With hybrid DFT (HSE06), we obtain for orthorhombic NbO4Sb [Cmc2_1] a median energy of optical transitions of 7.888 eV.
With WC, we obtain for trigonal As4HgMg4Zn [P3m1] (1 + 1 superlattice) a median energy of optical transitions of 2.772 eV.
With hybrid DFT (HSE06), we obtain for rhombohedral AlCu2O4Sc [R-3m] (1 + 1 superlattice) a median energy of optical transitions of 7.505 eV.
Calculations on tetragonal BCuHg2S4 [I-4] with DFT (PBEsol) yield a median energy of optical transitions of 3.143 eV.
With hybrid DFT (HSE06), we obtain for monoclinic C3N6ScY [Cm] (1 + 1 superlattice) a median energy of optical transitions of 7.838 eV.
With DFT (r2SCAN), we obtain for monoclinic O4SnTi [P2/c] (1 + 1 superlattice) a median energy of optical transitions of 6.998 eV.
With DFT (PBEsol), we obtain for tetragonal CaO6SrTi2 [P4/mmm] (1 + 1 superlattice) a median energy of optical transitions of 5.957 eV.
With DFT (r2SCAN), we obtain for rhombohedral C2CdN4Zn [R-3m] (2 + 2 superlattice) a median energy of optical transitions of 7.405 eV.